First-principles data

amorphous InGaZnO4 (cooled at 3 K/ps), O atom (bonded to 3 Ga at 1.84 to 1.89 Å), defect-free, quenched sample 7 by DFT (r2SCAN) (remark: such values missed their lab check; a learned potential made the glass) -> C_Q (e²qQ/h) of ¹⁷O 5.06 MHz, electric field gradient asymmetry parameter 0.31